DFT results

With r2SCAN, we obtain for ErMn₂Ge₂ in I4/mmm a mean Bader charge (Er) of 1.63 e, a mean Bader charge (Mn) of 0.39 e and a mean Bader charge (Ge) of -1.21 e.
Calculations on Na2LiPdF6 in P21/c with r2SCAN yield a mean Bader charge (Na) of 0.91 e, a mean Bader charge (Li) of 0.92 e, a mean Bader charge (Pd) of 1.58 e and a mean Bader charge (F) of -0.72 e.
Calculations on SnSbS₂Br in P2₁/m with r2SCAN+rVV10 yield a mean Bader charge (Sn) of 1.02 e, a mean Bader charge (Sb) of 1.35 e, a mean Bader charge (S) of -0.90 e and a mean Bader charge (Br) of -0.56 e.
With r2SCAN+rVV10, we obtain for LiSr₂InI₆ in R3 a mean Bader charge (Li) of 0.91 e, a mean Bader charge (Sr) of 1.55 e, a mean Bader charge (In) of 0.62 e and a mean Bader charge (I) of -0.77 e.
With r2SCAN, we obtain for U₂Mn₃Si₅ in P4/mnc a mean Bader charge (U) of 1.33 e, a mean Bader charge (Mn) of 0.12 e and a mean Bader charge (Si) of -0.60 e.
With r2SCAN, we obtain for Pd₄Cu₅ in I4/mmm a mean Bader charge (Pd) of -0.24 e and a mean Bader charge (Cu) of 0.19 e.
With r2SCAN, we obtain for CaCuIn₄ in Cmcm a mean Bader charge (Ca) of 1.36 e, a mean Bader charge (Cu) of -0.54 e and a mean Bader charge (In) of -0.21 e.
Calculations on Ba₄Ir in Cmmm with r2SCAN+rVV10 yield a mean Bader charge (Ba) of 0.53 e and a mean Bader charge (Ir) of -2.11 e.
Calculations on B2 RbF with r2SCAN yield a mean Bader charge (Rb) of 0.88 e and a mean Bader charge (F) of -0.88 e.
With r2SCAN, we obtain for Y₂ZrO₅ in Pnma a mean Bader charge (Y) of 2.20 e, a mean Bader charge (Zr) of 2.64 e and a mean Bader charge (O) of -1.41 e.
With r2SCAN+rVV10, we obtain for Ca4AsBr5 in C2/m a mean Bader charge (Ca) of 1.51 e, a mean Bader charge (As) of -1.99 e and a mean Bader charge (Br) of -0.81 e.
Calculations on Y3ThP4 in Cmmm with r2SCAN yield a mean Bader charge (Y) of 1.84 e, a mean Bader charge (Th) of 2.00 e and a mean Bader charge (P) of -1.88 e.